CH2 adsorbed on Si(100)-(2×1), with one Cl on each dimer atom, coverage 0.85 per nm², intact | RPBE-D3//r2SCAN+rVV10 (remark: not checked against measurements; distant slab atoms move, so it may depend on the cell's size; at best metastable, as a reacted form is lower in r2SCAN+rVV10) | electronic adsorption energy ΔE$_{ads}$, exothermic negative: -1.69 eV
wurtzite GaN alloyed with Ca and Si at 16.7% and 16.7% of the cation sites, respectively, (0001) growth plane, +2% biaxial strain, one quasi-random Ga$_{32}$Ca$_{8}$Si$_{8}$N$_{48}$ simulation cell, free of domain walls | DFT-PBEsol (remark: not checked against measurements) | elastic constant C$_{11}$: 235 GPa | elastic constant C$_{12}$: 93 GPa | elastic constant C$_{13}$: 90 GPa | elastic constant C$_{33}$: 247 GPa | elastic constant C$_{44}$: 78 GPa
rutile GeO$_{2}$, Cu on the Ge site, charge -1, spin 1, about D2h symmetry, nucleus: O with 3 Ge at 1.87 to 1.91 Å, 4.43 Å from the atom with the most spin, mean of 8 alike | DFT-HSE06 | smallest-magnitude principal value of the ¹⁷O hyperfine tensor: -0.15 MHz | intermediate-magnitude principal value of the ¹⁷O hyperfine tensor: -0.20 MHz | largest-magnitude principal value of the ¹⁷O hyperfine tensor: -2.13 MHz | core-polarization contribution to the ¹⁷O isotropic hyperfine coupling constant: 0.43 MHz
amorphous InGaZnO4 of low density (4.75 g/cm³), O atom (bonded to 1 Ga and 2 Zn at 1.86 to 1.96 Å), defect-free, quenched sample 2 | LAK on r2SCAN geometries (remark: such values missed their lab check; a learned potential made the glass) | ¹⁷O quadrupole coupling constant (C_Q): 4.32 MHz
a Si dangling bond (backed by three O) near the interface of SiO2 on Si0.75Ge0.25(001) strained to Si, 3.6 Å into the amorphous SiO2 from interface 2, total charge 0, reaction: Si-H + HF → Si-F + H2 | r2SCAN + harmonic transition-state theory (remark: one path at one site in one model; only H's modes are counted; no tunnelling; not checked against measurements) | KIE (k$_{H}$/k$_{D}$) of the forward reaction at 125 °C: 3.5 | KIE (k$_{H}$/k$_{D}$) of the forward reaction at 400 °C: 2.3
gas-phase abstraction Ir(EtCp)(cod) + OH → Ir(cyclo[C(CHCH3)CHCHCHCH])(cod) + H2O, cod: 1,5-cyclooctadiene | PW6B95-D3(BJ)//ωB97X-D3(BJ) (remark: the same calculation in ωB97M-V missed its lab check on activation energies) | ΔH‡(298 K) relative to separated reactants on the doublet surface: -27.8 kJ/mol
H⁺ bonded to N at the 180° (21-30) domain wall in wurtzite GaN, IDB* model, kink interval 2½ cells, step mechanism: kink motion, charge: +1, wall area per defect: 87 Å² | r2SCAN on r2SCAN+rVV10 geometries (remark: not checked against measurements; uncorrected for its images' field, which can attract the wall) | ΔE‡ of the domain-wall step through the defect, easier direction: 0.787 eV | E$_{b}$ (wall step through the defect, harder direction): 0.789 eV | ΔE$_{barrier}$ for the DW to pass the defect, overall, easier direction: 1.715 eV | highest overall energy barrier for domain-wall motion past the defect in the harder direction: 1.777 eV
gas-phase dissociative ionization e⁻ + CF3CF=CH2 → CF3CFCH⁺ (rearranged) + H + 2 e⁻, parent molecule: 2,3,3,3-tetrafluoropropene | CCSD(T)//ωB97X-D3(BJ) | minimum energy thermochemically required for the reaction at 0 K: 12.89 eV
monoclinic HfO$_{2}$ [#14], Na on the Hf site, charge -2, spin 1/2, about C1 symmetry, nucleus: Hf with 7 O at 2.05 to 2.23 Å, 3.16 Å from the atom with the most spin | PBEsol on HSE06 geometries (remark: this charge is never the stable one; the isotropic part lacks core polarization) | A$_{iso}$(¹⁷⁷Hf): -5.10 MHz | dipolar ¹⁷⁷Hf hyperfine coupling constant T (A∥ = a$_{iso}$ + 2T): -0.18 MHz
CsCl-type AlNi, Zr on the Ni site | DFT-PBEsol (remark: not checked against measurements) | elastic dipole P, with P$_{ij}$ = P δ$_{ij}$ (positive for expansion of the host): 17.6 eV
polar Pca2₁ phase of ZrO$_{2}$ with 3.12 cat.% Sr and compensating vacancies on 1.56% of O sites, (111) film, +1% biaxial strain, one Zr$_{31}$SrO$_{63}$ SQS, lowest-barrier unconstrained switching path found, 32 f.u. | DFT (LDA) (remark: not checked against measurements) | transition-state energy for polarization switching, relative to the initial polar state: 19.8 meV per formula unit
a free-standing (01-11) film of 6 cation layers cut from hexagonal (P-3m1) La2O3, indexed on a 3.9 × 3.9 × 6.1 Å cell, 2×1 cell, with 1 H2O taken up on each face per 55 Å² cell | r2SCAN on r2SCAN+rVV10 geometries (remark: the same calculation in r2SCAN+rVV10 missed its lab check) | surface formation energy (mean of both faces, relative to the crystal and free H2O at 0 K): 0.3 J/m^2 | binding energy per adsorbed H$_{2}$O relative to the pristine film (negative for favorable binding): -1.616 eV
Ag [Fm-3m], free-standing 0.48 nm diameter [110] nanowire, 3 atoms per repeat | PBEsol on rescaled r2SCAN geometries (remark: not checked against measurements) | excess energy with respect to bulk at 0 K: 1.152 eV per atom | excess energy normalized by the nominal surface area at 0 K: 1.31 J/m^2
gadolinium-doped Al$_{0.75}$Sc$_{0.25}$N, rocksalt phase, doping level 12.5% of cation sites, relaxed lattice parameters and positions (zero stress), one Al$_{30}$Sc$_{12}$Gd$_{6}$N$_{48}$ SQS, no configurational averaging | r2SCAN+rVV10 (remark: not checked against measurements) | lattice parameter a: 4.338 angstrom
CdS [P63mc], F on S's site at the I2 stacking fault on (0001), charge +1 | HSE06 on r2SCAN geometries (remark: not checked against measurements) | dopant segregation energy at the site closest to the fault plane, taken from the side of the polar fault with the lower dopant energy, negative values meaning segregation is favored: 0.040 eV | dopant segregation energy at the most favorable site near the fault, taken from the side of the polar fault with the lower dopant energy, negative values meaning segregation is favored: 0.000 eV
α-Si$_{3}$N$_{4}$ [#159], Ag on the Si site, Wyckoff 6c, CN = 4 (N), d$_{avg}$ = 1.74 Å | DD-RSH-CAM | Ag–N nearest-neighbour bond length for charge -2: 2.05 angstrom | Ag displacement from the ideal lattice site, charge state -2: 0.19 angstrom | Ag–N nearest-neighbour bond length for charge -3: 2.08 angstrom | Ag displacement from the ideal lattice site, charge state -3: 0.67 angstrom
amorphous In-Ga-Zn oxide (In:Ga:Zn = 5:1:3), O atom (of a hydroxyl; neighbours Zn at 2.01 Å (which has 4 O), In at 2.17 Å (5 O), In at 2.30 Å (6 O); H at 1.002 Å; 1.0 Å from the defect) at interstitial H (charge +1; as a hydroxyl; nearest metals Zn at 2.2 Å, Ga at 2.5 Å, In at 2.7 Å, In at 2.7 Å and In at 2.7 Å), 1 eV broadening, energy scale calibrated to ZnO's measured peak | r2SCAN with half a core hole (remark: not checked against measurements; a learned potential made the glass; the structure isn't a minimum in HSE06) | σ$_{peak}$ (O K-edge absorption, 1st of 2 peaks): 0.83 Mb | oxygen K-edge photoabsorption cross section at peak 2 of 2: 1.40 Mb
gas-phase reaction IrCl2 → IrCl + Cl | PBE0-D3(BJ) (remark: not checked against measurements; spin-orbit coupling is treated only roughly) | ΔH$_{diss}$(298 K) of the bond: 401.8 kJ/mol | entropy of reaction at 298 K and 1 bar: 130 J/(mol K)
Ru(0001), with a quarter layer of O in hcp hollows (2×2), F atom (bonded to Ru of the surface) of reacted NF3 (split into FN (on Ru) and 2 × F (on Ru)), coverage 0.99 per nm² | PBEsol ΔSCF on r2SCAN+rVV10 geometries (remark: not checked against measurements; other products may be lower) | F 1s CLS vs. N-bonded F in gas-phase NF$_{3}$ (WF of the adsorbate-free surface added): -7.33 eV
gas-phase reaction [B(tBu)3]2 → 2 B(tBu)3 | ωB97M(2)//PBE0-D3(BJ) (remark: not checked against measurements; the dimer is a loose pair) | Δ$_{diss}$H(298 K): 16.7 kJ/mol
hexagonal Pb$_{3}$CuHf$_{5}$ [#193], structure optimized with r2SCAN | LAK | resistivity–mean free path product for transport along a, constant-λ approximation: 36.8 ×10⁻¹⁶ Ω m² | product of bulk resistivity and electron mean free path for current along c, with constant mean free path: 9.59 ×10⁻¹⁶ Ω m² | constant-mean-free-path ρλ (harmonic mean over the three principal axes): 18.9 ×10⁻¹⁶ Ω m²
B3-type Al$_{0.75}$Sc$_{0.25}$N with cation-site occupancies of 2.08% Zn and 2.08% Si, relaxed lattice parameters and positions (zero stress), one Al$_{34}$Sc$_{12}$SiZnN$_{48}$ SQS, no configurational averaging | r2SCAN+rVV10 | effective CN of Al: 4.0 | d$_{mean}$(Al), bond length: 1.905 angstrom | effective CN of Sc: 4.0 | d$_{mean}$(Sc), bond length: 2.064 angstrom | effective CN of Zn: 4.0 | d$_{mean}$(Zn), bond length: 2.033 angstrom
reaction of [In(OH)$_{3}$(NH$_{2}$)]⁻ with HF in water to give [InF(OH)$_{3}$]⁻ and NH$_{3}$, 1 M undissociated species in pure water, implicit solvent only | ωB97M-V/C-PCM//B3LYP-D4 (remark: checked against only a few measurements; continuum solvation is poor at so high a charge) | Δ$_{r}$G(25 °C): -98.5 kJ/mol
hexagonal Co$_{6}$HfGe$_{6}$ [#191], structure optimized with r2SCAN | DFT-HSE06 | average Fermi velocity: 5.37 ×10⁵ m/s